Calculated properties

Calculations on titanium tantalum vanadium carbide (TiTa2V3C3) (P3m1) with r2SCAN yield an average DOS within approximately ±0.2 eV of the Fermi level of 0.537 states/eV per atom.
Calculations on the Hf-Rh-Zn compound HfRh2Zn (Fm-3m) with SCAN yield an average DOS within approximately ±0.2 eV of the Fermi level of 0.148 states/eV per atom.
With HSE06, we obtain for CoNiB2 (Amm2) an average DOS within approximately ±0.2 eV of the Fermi level of 0.320 states/eV per atom, a ⟨vF⟩ of 5.143 10⁵ m/s, a polycrystalline shear modulus in the Voigt-Reuss-Hill approximation of 151.5 GPa, a modulus of elasticity (Hill average) of 390.7 GPa, a Poisson's ratio νH in the Hill approximation of 0.289 and an isotropic aggregate VP of 8.223 km/s.
Calculations on MgVPb (P4/nmm) (at 4 GPa) with SCAN yield an average DOS within approximately ±0.2 eV of the Fermi level of 0.565 states/eV per atom.
With rMGGAC, we obtain for the Nb-Pd-Ga compound NbPdGa (I4mm) an average DOS within approximately ±0.2 eV of the Fermi level of 0.384 states/eV per atom and a ⟨vF⟩ of 5.101 10⁵ m/s.
With PBEsol, we obtain for zinc cadmium oxide (ZnCdO2) (P4/mmm) (+3.6% uniaxial strain along [001]) an average DOS within approximately ±0.2 eV of the Fermi level of 0.071 states/eV per atom, a strain energy per atom of 5.510 meV atom⁻¹ and a uniaxial stress (tension positive) of 4.131 GPa.
Calculations on vanadium niobium tungsten carbide (VNbWC3) (I4mm) (+0.5% uniaxial strain along [100]) with r2SCAN yield an average DOS within approximately ±0.2 eV of the Fermi level of 0.459 states/eV per atom, a strain energy per atom of 0.380 meV atom⁻¹ and a uniaxial stress (tension positive) of 2.362 GPa.
With r²SCAN+SOC, we obtain for BaPdSiGe2 (I4mm) (+2% biaxial strain in the (100) plane) an average DOS within approximately ±0.2 eV of the Fermi level of 0.375 states/eV per atom, a strain energy per atom of 6.052 meV atom⁻¹ and an average in-plane normal stress (+ tensile, − compressive) of 2.202 GPa.
Calculations on the Sc-Pt-Ga compound ScPt2Ga (P4/mmm) with LDA yield an average DOS within approximately ±0.2 eV of the Fermi level of 0.374 states/eV per atom and a ⟨vF⟩ of 6.395 10⁵ m/s.
With PBEsol+U, we obtain for Ba2CuZnO4 (P4/mmm) an average DOS within approximately ±0.2 eV of the Fermi level of 0.088 states/eV per atom.
With r²SCAN+rVV10+SOC, we obtain for Nb2CSi (Imm2) (on the lattice of W2CSi) (remark: doubtful: the cells may differ in a second way, such as a distortion that only some of them made, so their differences needn't come from the stated change) an average DOS within approximately ±0.2 eV of the Fermi level of 0.405 states/eV per atom and a ⟨vF⟩ of 3.702 10⁵ m/s.
With HSE06, we obtain for Au2CdGeTe4 (I-42m) an average DOS within approximately ±0.2 eV of the Fermi level of 0.017 states/eV per atom.
Calculations on the Ti-Ni compound TiNi2 (Cmcm) with PBEsol (remark: doubtful: the average over energy may be far from the value at the Fermi level itself, and can even change the other way) yield an average DOS within approximately ±0.2 eV of the Fermi level of 0.893 states/eV per atom.
With HSE06, we obtain for the Pd-Ag-Cu compound Pd3AgCu2 (P-3m1) an average DOS within approximately ±0.2 eV of the Fermi level of 0.318 states/eV per atom.
Calculations on lutetium cobalt carbide (LuCoC2) (Amm2) (+0.75% shear strain between [001] and [010]) with LDA yield an average DOS within approximately ±0.2 eV of the Fermi level of 0.397 states/eV per atom.
With HISS, we obtain for the Mo-Al compound MoAl (Pmma) (on the lattice of MoPt) an average DOS within approximately ±0.2 eV of the Fermi level of 0.468 states/eV per atom and a ⟨vF⟩ of 5.441 10⁵ m/s.